{"compound": "Hg4ZnSe2Te3", "space_group": "R3m", "system": "(11-20) surface, 4.4 Å film", "method": "HSE06 hybrid DFT", "theoretical bandgap energy [eV]": 2.1}
{"compound": "Au4Al", "space_group": "I4/m", "system": "neutral Al vacancy, 25-atom cell, Au-rich", "method": "DFT (PBEsol)", "energy of formation [eV]": 0.5}
{"compound": "Ta2Te8ICl", "space_group": "P1", "method": "PET-OMAD-S+D3(BJ) (machine-learned potential)", "Hill shear modulus [GPa]": 15.77, "Hill-averaged Young's modulus [GPa]": 41.36, "maximum zone-centre vibrational frequency of the computational cell [cm⁻¹]": 213.6, "energy of mixing ΔE_mix (reference states: TaTe4I and TaTe4Cl, both in space group P-1) [meV per atom]": 5.016, "ν_VRH": 0.311}
{"compound": "LaB2C", "space_group": "R-3m", "system": "Ta substituting for La (3-fold site), 1 in 6", "method": "r2SCAN meta-GGA", "substitution energy [eV]": 2.2}
{"compound": "SrCu2SiS4(100) surface", "space_group": "I-42m", "system": "12.3 Å thin film", "method": "DFT-LDA", "remark": "doubtful: it includes the strain energy of another functional's geometry", "surface energy per unit area [J/m2]": 0.7}
{"compound": "zincblende SiGe", "system": "Nb-on-Si substitution, 1 in every 27 substituted", "method": "r2SCAN meta-GGA", "a [Å]": 5.563, "mean dopant–neighbour distance over the 4 closest atoms [Å]": 2.526, "relative variation of the volume per atom [%]": 0.952}
{"compound": "Hf3TaNb2C6(010) surface", "space_group": "C2/m", "system": "9.6 Å thin film", "method": "r2SCAN meta-GGA", "surface energy per unit area [J/m2]": 3.5}
{"compound": "TaAlCo4", "space_group": "F-43m", "method": "DFT (PBEsol)", "ΔHf [eV atom⁻¹]": -0.3}
{"compound": "Al4NP3", "space_group": "R3m", "method": "DFT (PBEsol)", "theoretical largest spacing between adjacent energy levels near the Fermi level [eV]": 0.369, "theoretical energy of the lowest unoccupied state relative to the highest occupied state [eV]": 0.369}
{"compound": "Ba2TaRuO6", "space_group": "Cmmm", "system": "Cl-on-O substitution (next to 2 Ru), 1 in every 18 substituted", "method": "HSE06 hybrid DFT", "substitution energy [eV]": 1.6}
{"compound": "LaCrAs2", "space_group": "R-3m", "method": "WC", "remark": "doubtful: it includes the strain energy of another functional's geometry", "ΔHf [eV atom⁻¹]": -0.8}
{"compound": "MnRuFeGa", "space_group": "R3m", "system": "Si-on-Ga substitution, 1 in every 8 substituted", "method": "r2SCAN meta-GGA", "density of states within about 0.4 eV of the Fermi energy [states/eV per atom]": 0.728, "near-EF spin polarization [%]": -2.16, "M_tot per cell [μ_B]": 0.129, "maximum site-projected spin moment [μ_B]": 3.438}